DFT results

Crystal & Space group & Theory & Remark & Result \\
\hline
Al2Zr3Sc & P-4m2 & HSE06 hybrid DFT & - & density of states within about 0.2 eV of the Fermi level 0.556 states/eV per atom \\
LaRu2Si2N & I4/mmm & HISS & - & lowest optical phonon at the zone centre (negative if imaginary) 54.56 cm⁻¹ \\
HfC2 & P6/mmm & r2SCAN meta-GGA & doubtful & density 11.58 g/cm³ \\
NaH2I & P21/m & DD-r²SCANH & - & calculated smallest direct gap 7.514 eV \\